formula	space group	method	mean electron mass [electron masses]
TaPtGa	F-43m	GGA-PBEsol	0.19
Li4AgI5	R3m	r2SCAN+D3(BJ)	0.38